DFT results

Calculations on As₂Co₂Cs (#139) with r²SCAN yield a net moment of 0.00 μB per atom.

Calculations on Bi₅Na₃O₁₂ (#6) with r²SCAN yield a net moment of 0.00 μB per atom.

Calculations on Al₅K₄NaTe₁₀ (#1) with HSEsol yield a net moment of 0.00 μB per atom.

With r²SCAN+U, we obtain for Ba3Gd2WO9 (P-3m1) (remark: the magnetic order is undecided) a net moment of 0.93 μB per atom.

Calculations on Co₂N₃Sr₃ (#139) with r²SCAN yield a net moment of 0.00 μB per atom.

With r²SCAN+U, we obtain for Na4MgCo2O7 (C2) a net moment of 0.00 μB per atom.

With GGA-PBE, we obtain for D88 Si₃Zr₅ a net moment of 0.00 μB per atom.

Calculations on Mn₃P₂Sc₃Si (#189) with r²SCAN yield a net moment of 0.88 μB per atom.

With r²SCAN, we obtain for Ba2AcBiO6 (P21/c) a net moment of 0.00 μB per atom.

With r²SCAN, we obtain for CrO₁₂OsSr₄Tc₂ (#4) a net moment of 0.00 μB per atom.

With r²SCAN+rVV10, we obtain for holmium sesquisulfide (Ho₂S₃) (#148) (remark: 4f moments left out) a net moment of 0.00 μB per atom.

With r²SCAN, we obtain for LuF2 (Fm-3m) a net moment of 0.29 μB per atom.